Computed values

Task: estimate the r2SCAN meta-GGA result for ordered K0.5Li0.5F (Pna2_1, no. 33).
Answer: volumetric mass density 2.49 g/cm^3 and cohesive energy of the solid 4.04 eV per atom